Calculated properties

In (space group Fm-3m) by PBE -> bulk modulus 35 GPa [measured: In (I4/mmm): bulk modulus = 39.3 GPa (298 K)]
ZrAgTeSe (space group R3m), pressurized to 2 GPa by PBEsol -> change in volume -2.558 %
Y₂Hf₂O₅Se₂ (space group I4/mmm), pressurized to 4 GPa by HSE06 -> theoretical smallest direct gap 2.939 eV
ordered CuAl₀.₅Ga₀.₅S₂ (space group I-4), under biaxial strain of -3% in the (001) plane by PET-OMAD-S (machine-learned potential) -> energy relative to the unstrained cell 9.519 meV/atom, mean in-plane stress, positive in tension -2.855 GPa
PbCa₂F₆ (space group P-3m1) by GLLB-SC -> hole mass (harmonic mean over directions) 2.455 m_e
Sn₂CGe (space group P-4m2) by LDA -> density of states at the Fermi level 0.085 states/eV per atom
Ni2GeSi2 (space group I4/mmm) by r2SCAN (remark: doubtful: it includes the strain energy of another functional's geometry) -> energy of formation -0.01 eV per atom
YGaAl₂N₄ (space group C2/m) by PBEsol -> energy of formation -1.07 eV per atom